{"compound": "reduced-density amorphous InGaZnO₄ (ρ = 5.53 g cm⁻³)", "system": "Zn atom (neighbours O at 1.87 and 1.98 Å; H at 1.59 Å; nearest metal Zn at 2.64 Å; 1.59 Å from the defect) at an O vacancy holding one H (charge -1; as H on metal; the missing O was bonded to 1 Ga and 2 Zn; nearest metals Zn at 1.2 Å, Zn at 1.8 Å, Ga at 1.9 Å, Zn at 3.3 Å and Ga at 3.8 Å)", "method": "HSE06 ΔSCF on r2SCAN geometries", "remark": "not checked against measurements; a learned potential made the glass; it may ionize in a larger cell; metals trap two of the electrons, and in HSE06 such forms are almost never as stable as charge +1; without the cell's charged background, about 0.2 eV higher per unit of positive charge", "core-level Zn 2p binding-energy shift (relative to its element's mean in the defect-free film) [eV]": 0.16}